{"compound": "RuSbO4", "space_group": "I41md", "system": "gap: own", "method": "Meep, on r2SCAN", "mask ΔBF between two pitches [nm]": 11.8, "contrast of the reticle's dense line/space pattern [%]": 99.9}
{"compound": "tetragonal BaWO4", "method": "HSE06", "computed bandgap energy [eV]": 6.34}
{"compound": "Sc2Sn5", "space_group": "Pmmn", "system": "wavelength: 633, thickness: 10", "method": "PBEsol", "average C_abs/V of a small sphere in water (λ = 400–700 nm) [μm² per μm³]": 12.1, "average C_abs/V of a small sphere in water (λ = 700–1350 nm) [μm² per μm³]": 3.3, "imaginary part of the interband dielectric function averaged over 800–2500 nm": 58.5}
{"compound": "Ag6SnWS8", "space_group": "F-43m", "method": "HSE06 with spin-orbit coupling where it matters, at 300 K", "HSE06 hole DOS mass [m0]": 4.65}